[HSE06//r2SCAN+rVV10] diamond(111), with one H on each top C atom, after replacing 4.6 H per nm² by Cl, removal of one surface atom as CCl(g), 0.88 nm² supercell (remark: not checked against measurements; an upper bound): E_rem, lowest value among the sites found, any ligands sourced from the surface = 10.02 eV
[rev-vdW-DF2] clean Ir(111) surface, band of the skeletal bend at N bonded to two C and two Ir (mixed with the rock of CH3 bonded to N; the highest in wavenumber of 3 such; one mode per cell) at the reacting site after the step Hf(NMe2)4 → Hf(NMe2)3* + NMe2*, 1.0 nm² surface cell (remark: such values missed their lab check in r2SCAN+rVV10; the product may have lower forms): harmonic vibrational frequency = 518 cm⁻¹
[DD-r2SCAN] monoclinic hafnium oxide, complex formed by silicon on the hafnium site and an oxygen vacancy, 3-fold Hf-coordinated O site, mean distance 2.08 Å, total magnetic moment 0 μB for q = -2 and 1 μB for q = -3, metastable configuration for q = -3 (remark: a lower electronic state was found; it has rearranged away from the named sites; one charge is never the lowest (negative U); the host also self-traps holes; such values missed their lab check): full width at half maximum of the emission band at 0 K for hole capture at charge -3 = 0.46 eV
[HSE06-D3(BJ)//r2SCAN+rVV10 with a ωB97M-V cluster correction] (101) surface of α-cristobalite SiO2 with a single-silanol density of 4.9 nm⁻², etch step (*O)3SiCl + HCl(g) + H2O(g) → (*O)2SiCl2 + *OH + H2O(g) (HCl breaking the Si-O back bond, with H2O as the proton's relay), cell area 1.63 nm² (remark: not checked against measurements; a proton is already shared or passed in the adsorbed state): E(slab with both reactants co-adsorbed) − E(slab) − ΣE(isolated molecules) = -1.27 eV
[LAK on r2SCAN geometries] amorphous indium-gallium oxide (3:1 In:Ga), O atom (bonded to 3 In and 1 Ga; 2.94 Å from the defect) at an O vacancy (charge +2; the missing O was bonded to 3 In and 1 Ga; nearest metals In at 2.1 Å, Ga at 2.4 Å, In at 2.5 Å, In at 2.7 Å and Ga at 3.3 Å) (remark: such values missed their lab check; a learned potential made the glass): ¹⁷O quadrupolar coupling constant C_Q = 1.81 MHz
[r2SCAN meta-GGA] Ni atom at the Cu/Ta2N coincidence interface with Cu(111) parallel to Ta-terminated trigonal Ta2N(0001), energetically preferred site, 0.72 nm² of interface per solute atom, 13:9 surface cells matched at 13.9°, mismatch strain of -1.2% and -1.2% taken up by Ta2N (remark: an idealized interface, with no sites tried inside the Ta2N): solute-to-nearest-Ta distance for the Ni solute = 2.43 Å, solute-to-nearest-Cu distance for the Ni solute = 2.43 Å, Ni solute charge from Bader analysis = -0.38 e, Voronoi volume V_V of solute Ni = 12.4 Å³
[RPBE//r2SCAN+rVV10] clean Pt(111), reaction F* + SiF3* → SiF4 (ligand's removal by a reducing agent's fragment; following SiF4 → SiF3* + F*; the grafted Si is bonded to one Pt of the surface), 1.07 nm² supercell (remark: not checked against measurements; its electronic state is in doubt): energy barrier = 0.17 eV, activation energy of the reverse reaction starting from the adsorbed products = 0.11 eV
[rev-vdW-DF2] Pd in place of one Rh atom 3.7 Å below the Rh(100) surface (remark: this method missed its lab check on pure metals): Pd_Rh defect formation energy with chemical potentials from solid Pd and solid Rh = 0.27 eV
[DD-PBE0 on HSE06 geometries] wurtzite zinc oxide (P63mc, #186), ruthenium on the zinc site, charge 0, spin 2, about Cs symmetry, nucleus: Zn with 4 O at 1.96 to 1.98 Å, 3.13 Å from the atom with the most spin, mean of 2 alike: C_Q(⁶⁷Zn) = 6.39 MHz, spin density integrated over the atom's Voronoi cell = 0.005 electrons
[HSE06 hybrid DFT] N on Si's site with added H near the interface of Si3N4 on Si(001), 2.1 Å into the Si from interface 1 (remark: one site in one model; one charge is only metastable; includes a wider rearrangement of the stack; this method missed its lab check): energy of the +2/0 charge transition level above the valence-band maximum of silicon = -0.35 eV, energy of the +1/0 charge transition level above the valence-band maximum of silicon = -0.74 eV
[ωB97M-V/SMD//B3LYP-D4 with 12 explicit outer waters] monoanion [ScF3(OH)(H2O)2]⁻ in water solution, octahedral, spin multiplicity 1: total IAO charge on the outer water molecules = -0.12 e
[r2SCAN+rVV10] clean W(110) surface, Ta atom (bonded to 5 Cl, and to 3 W of the surface) of intact adsorbed TaCl5, adsorbed at a surface density of 0.88 × 10¹⁴ per cm² (remark: partly dissociated, with a bond stretched by over 18%; at best metastable, as a reacted form is lower): Ta-Cl bond length (min) = 2.33 Å, max. Ta-Cl bond distance = 2.81 Å, distance from Ta to the nearest surface W atom = 2.58 Å, distance from Ta to the farthest surface W atom bonded to it = 3.20 Å, height z (z = 0 at the top heavy atom of the adsorbate-free surface) = 2.4 Å
[r2SCAN meta-GGA] amorphous indium-gallium oxide (1:5 In:Ga), Ga atom (bonded to 4 O at 1.83 to 1.88 Å) (the lower in coupling of 2 such), undefected host, quenched structure no. 6 (remark: such values missed their lab check; a learned potential made the glass): ⁷¹Ga QCC (C_Q) = 12.9 MHz, EFG asymmetry parameter η = 0.77
[HSE06 hybrid DFT] 4H-silicon carbide, complex formed by magnesium on the silicon site and phosphorus on the carbon site, 4H polytype, charge +2, spin 3/2, on the quasi-cubic site of C and the quasi-cubic site of Si, about C3v symmetry, nucleus: C with 4 Si at 1.87 to 1.90 Å, 2.85 Å from the atom with the most spin, mean of 6 alike: A(¹³C) principal value (smallest in magnitude) = 1.68 MHz, ¹³C hyperfine tensor eigenvalue with the second-largest absolute value = 1.84 MHz, ¹³C hyperfine tensor eigenvalue with the largest absolute value = 8.84 MHz, core spin-polarisation contribution to the ¹³C Fermi contact term = -2.59 MHz
[ωB97X-D3(BJ)] gas-phase abstraction Cu(P(CH3)3)(acac) + OH → Cu(P(CH2)(CH3)2)(acac) + H2O, acac: acetylacetonate: ΔS_r(T = 298 K, P = 1 bar) = 2.0 J/(mol K), zero-point energy correction to the reaction enthalpy = -0.1 kJ/mol
[PBEsol on r2SCAN geometries] IrAl (Pm-3m, #221), iron on the iridium site (remark: not checked against measurements; may not be converged with the cell's size): dissolution energy of Fe with elemental bulk Fe and Ir as reference states = 0.54 eV
[HISS] hexagonal lanthanum oxide, titanium on the lanthanum site, spin magnetic moments of 0 and 1 μB in charge states -1 and -2, respectively (remark: the spin is unsure; a lower electronic state was found; this method missed its lab check): (2-/-) defect level above the top of the valence band = 5.38 eV, (2-/-) defect level below the bottom of the conduction band = 0.51 eV
[DFT (PBEsol)] single W adatom on 1 ML pseudomorphic Au/Ru(0001) (remark: not checked against measurements; the adatom is metastable, as it's lower once it enters or rearranges the surface; functionals disagree on its spin; the added element's arrangement is assumed): adatom–surface atom exchange barrier, E_ex = 0.443 eV
[PBEsol ΔSCF on HSE06 geometries] amorphous SiO2 on amorphous InGaZnO4 (model 2), added Mg atom (bonded to 4 O at 1.93 to 2.02 Å; 4.1 Å into the amorphous InGaZnO4 from the interface) at Mg on Ga's site with added H (charge 0; 3.3 Å into the amorphous InGaZnO4 from the interface) in a stack (remark: atoms' shifts narrowly missed their lab check; one small model of the interface): XPS binding energy of Mg 2p from the valence-band edge of amorphous InGaZnO4, with single-line calibration to experiment = 47.84 eV
[optB86b-vdW] bilayer of ZrSSe (S-Zr-Se from the bottom) in AbC CaB stacking, stacking order: bottom → top, anions: uppercase (remark: not checked against measurements): potential step (top vacuum minus bottom vacuum) = -97.0 mV
[r2SCAN+rVV10] clean bixbyite-type In2O3(111), etch step *OH + *OH → *O + H2O(g) (H2O forming from OH and a neighbouring OH; once the site has reacted with 2 HCl), cell area 1.78 nm² (remark: not checked against measurements; the initial surface may have a lower form; the product is barely a minimum): reaction energy to the adsorbed products, before desorption = 1.51 eV
[optB86b-vdW on r2SCAN geometries] NiSi (Pnma), added Cr atom, having taken the site of one Ni, which it pushed off: atomic magnetic moment of chromium = 0.68 μ_B
[rev-vdW-DF2] Zr(CH3O)(CH3) adsorbed on silicon-terminated ZrSi2(021) (lattice axes c < a < b) (remark: this method missed its lab check): formation energy referenced to solid Zr and gas-phase CH4, H2O and H2 = -0.94 eV
[r2SCAN on HSE06 geometries] silicon-I, complex formed by substitutional nitrogen and substitutional sulfur, charge 0, spin 1/2, about C3v symmetry, nucleus: Si with 4 Si at 2.35 to 2.36 Å, 3.84 Å from the atom with the most spin, mean of 3 alike (remark: the cell is far too small for this state; sensitive to the k-mesh; the isotropic part lacks core polarization): ²⁹Si isotropic hyperfine coupling constant = -12.2 MHz, axial component b of the ²⁹Si hyperfine tensor (A∥ = a + 2b) = -0.55 MHz
[r2SCAN meta-GGA] amorphous gallium-zinc oxide (1:1 Ga:Zn), O atom (bonded to 1 Ga and 2 Zn; 3.93 Å from the defect) at an O vacancy (charge +2; the missing O was bonded to 4 Zn; nearest metals Zn at 2.3 Å, Zn at 2.5 Å, Zn at 2.7 Å, Zn at 2.7 Å and Ga at 3.3 Å) (remark: such values missed their lab check; a learned potential made the glass): ¹⁷O quadrupolar coupling constant C_Q = 5.08 MHz, EFG asymmetry parameter η = 0.43
[r2SCAN-D4/SMD//B3LYP-D4] the aqueous cleavage of the Si-C bond of Si(OSiH3)2(OH)-CH3 (a cluster model of a low-k organosilicate) by two HF, 3 further explicit waters, etchant at 1 mol/L, its parts already together, an alternative to the lowest path found, associative path (remark: this method missed its lab check): activation free energy at 25 °C (largest rise from the reactants or any earlier minimum) = 161.6 kJ/mol
[PBE0-D3(BJ) on r2SCAN+rVV10 geometries] amorphous-phase Y2O3, reaction Y-O + NH3 → Y-NH2 + H-O of one molecule with one Y-O bond, one representative bond of length 2.16 Å between the attacked Y (bound to 6 O) and the departing O (bound to 4 Y, at 87°, 100° and 105° to the bond) (remark: a learned potential made the glass): calculated E_g(Γ) before the molecule arrives = 5.98 eV, calculated E_g (supercell, Γ, pre-reaction complex) = 5.94 eV
[r2SCAN meta-GGA] ruthenium monosilicide (Pm-3m, #221), nickel diffusion via vacancies, substituting for Ru, as a complex with a vacant Ru site: net atomic charge of Ni from Bader analysis, lowest-energy state = -0.33 e, magnetic moment of the nickel atom in the minimum-energy configuration = 0 μ_B, ΔV_rel (ground state) = -6.9 Å³, shortest Ni-Si distance in the lowest-energy state = 2.50 Å, shortest Ni-Ru distance in the lowest-energy state = 2.84 Å
[r2SCAN-D4//rev-vdW-DF2] the sublimation Mn2(C9H20N3)2(hmds)2(s) → Mn2(C9H20N3)2(hmds)2(g) (C9H20N3 has SMILES CCN(CC)C(=[N-])N(CC)CC), molecular crystal, space group P-1, 2 formula units per primitive cell (remark: the same calculation in rev-vdW-DF2 missed its lab check on differences between like compounds; the crystal's bond lengths may be wrong, to judge by measurements): static sublimation energy without vibrational contributions = 165.2 kJ/mol, estimated sublimation enthalpy ΔH_sub at 298 K (static ΔE_sub − 2RT) = 160.3 kJ/mol, D4 dispersion correction to the static sublimation energy = 125.1 kJ/mol
[HSE06 hybrid DFT] 2H-MoTe2 (P63/mmc), Cr on Mo's site (remark: this charge state isn't settled): d_min(Cr–Te), q = 0 = 2.68 Å, Δr(Cr) from the lattice site, q = 0 = 0.03 Å, d_min(Cr–Te), q = -1 = 2.67 Å, Δr(Cr) from the lattice site, q = -1 = 0.11 Å, d_min(Cr–Te), q = -2 = 2.67 Å, Δr(Cr) from the lattice site, q = -2 = 0.17 Å
[PBEsol on r2SCAN geometries] dinickel silicide (Pnma, #62), indium on the silicon site, Δμ_i ≤ 0 and vacancy E_f ≥ 0 as the only bounds on the rich limits, no limits from other compounds (remark: not checked against measurements): dissolution energy of In from bulk In (Ni-rich) = 0.16 eV, dissolution energy of In from bulk In (Si-rich) = 2.03 eV
[ωB97X-D3(BJ)] protonolysis reaction HfF4(g) + PH3(g) → Hf(PH2)F3(g) + HF(g): entropy of activation at 298 K with respect to the free reactants (singlet channel, 1 bar standard state) = -135.9 J/(mol K), ΔZPVE from the separated reactants to the singlet TS = -0.4 kJ/mol